DFT results

1. W2FeAl2Si4 (I4/mmm): DFT (r2SCAN) max. atomic moment 1.32 μ_B, volume magnetization μ0M 0.00 T, abs((N_↑ − N_↓)/(N_↑ + N_↓)) at EF 0.00 %, ferromagnetic stabilization energy relative to the lowest competing magnetic order -37 meV per magnetic atom
2. monoclinic V2O5 (P2), spin-restricted: r2SCAN+rVV10 calculated bandgap 1.6 eV [expt.: V2O5 (Pmmn): band gap = 2.1 eV]
3. hexagonal Mo3PN4 (P-6m2): r2SCAN+rVV10 formation energy from the elements -0.6 eV atom⁻¹
4. trigonal Nb2Sr3CS4 (P312): DFT (r2SCAN) formation energy from the elements -1.7 eV atom⁻¹
5. tetragonal GaSe (I-4), (101) surface: r2SCAN+rVV10 surface energy per unit area 0.5 J/m^2
6. molybdenite (MoS2) (P63/mmc): rev-vdW-DF2 formation energy from the elements -1.0 eV atom⁻¹ [expt.: formation enthalpy = -276.1 kJ/mol (molybdenite, C7, 298.15 K)]
7. tetragonal Mn3Cu2Te4 (I-42m): r2SCANh calculated Eg (direct) 1.97 eV, calculated energy gap including spin-orbit interaction 1.85 eV, crystallographic density Dx 5.57 g/cc, energy relative to competing phases 38 meV per atom
8. tetragonal Bi3CoCa8N3 (P4/mmm): r2SCAN+rVV10 volume 22 A^3/atom
9. triclinic WZrO5 (P-1): r2SCAN+rVV10 formation energy from the elements -2.8 eV atom⁻¹
10. SrCrO2 (P4/mmm): r2SCAN+U shear modulus 83 GPa, Young's modulus 202 GPa
11. monoclinic Li5N (C2/c): DFT (r2SCAN) volume 16 A^3/atom
12. PBrCl4 (P4/nmm): the RPA on formation and cohesion (on r2SCAN's orbitals) formation energy from exact exchange plus RPA correlation (EXX+RPA) -0.59 eV atom⁻¹, E_coh (RPA) 2.12 eV atom⁻¹
13. monoclinic AlZnPO (P2), spin-restricted: r2SCAN+rVV10 crystallographic density Dx 3.82 g/cc, cohesive energy 4.42 eV atom⁻¹
14. trigonal Sn4C (P-3m1): DFT (r2SCAN) formation energy from the elements 0.0 eV atom⁻¹
15. monoclinic Fe9Mn3O16 (Cm): r2SCAN+U crystallographic density Dx 4.95 g/cc, energy relative to competing phases 4 meV per atom
16. monoclinic PdCoSr2O4 (Pc): r2SCAN+U crystallographic density Dx 5.91 g/cc, energy relative to competing phases 14 meV per atom
17. cubic Cu4Pd3Co (Im-3m): DFT (r2SCAN) crystallographic density Dx 10.17 g/cc, energy relative to competing phases 73 meV per atom, cohesive energy 4.11 eV atom⁻¹, total DOS at the Fermi energy 0.27 per eV per atom
18. monoclinic MoMnNaO4F (C2/c): r2SCAN+U formation energy from the elements -2.3 eV atom⁻¹
19. orthorhombic Fe2O5 (Imm2): r2SCAN+U maximal altermagnetic spin-splitting energy 1.37 eV, mean altermagnetic band splitting 0.167 eV, E(lowest non-altermagnetic order) − E(lowest altermagnetic order) 9.1 meV per magnetic atom
20. chalcopyrite-type LiPN2, (100) surface: DFT (r2SCAN) surface energy per unit area 2.3 J/m^2
21. monoclinic Y2O4 (P21/c): r2SCANh net spin moment 0.0 μB/atom
22. orthorhombic FeMnCeB6 (Imm2): DFT (r2SCAN) max. atomic moment 1.94 μ_B, volume magnetization μ0M 0.00 T, abs((N_↑ − N_↓)/(N_↑ + N_↓)) at EF 0.00 %, ferromagnetic stabilization energy relative to the lowest competing magnetic order -91 meV per magnetic atom
23. monoclinic Ru2MnSe5 (P21): r2SCAN+rVV10 crystallographic density Dx 7.08 g/cc, energy relative to competing phases 49 meV per atom, cohesive energy 4.39 eV atom⁻¹
24. tetragonal Al2Si (P4/mmm): DFT (r2SCAN) volume 18 A^3/atom
25. monoclinic Sc2SiTe5 (C2/m): r2SCAN+rVV10 crystallographic density Dx 5.20 g/cc, energy relative to competing phases 58 meV per atom, cohesive energy 4.12 eV atom⁻¹, total DOS at the Fermi energy 0.31 per eV per atom
26. rhombohedral NiBi2S5 (R-3m): r2SCAN+rVV10 volume 24 A^3/atom
27. orthorhombic Hf2PbSrO6 (Pmn21): DFT (r2SCAN) shear modulus 85 GPa, Young's modulus 215 GPa
28. rhombohedral Sn2SrSb2 (R-3m): r2SCAN+rVV10 bulk modulus B 41 GPa
29. Mo4Co4Si7 (I4/mmm), no spin: DFT (r2SCAN) formation energy from the elements -0.4 eV atom⁻¹
30. trigonal Ga2Zn3N5 (P-3m1), spin-restricted: DFT (r2SCAN) crystallographic density Dx 5.02 g/cc, cohesive energy 3.56 eV atom⁻¹, total DOS at the Fermi energy 0.08 per eV per atom
31. triclinic Ga3CuO6 (P-1): DFT (r2SCAN) crystallographic density Dx 5.87 g/cc, energy relative to competing phases 42 meV per atom, cohesive energy 4.63 eV atom⁻¹
32. tetragonal NbInF8 (P4/mmm): r2SCAN+rVV10 net spin moment 0.0 μB/atom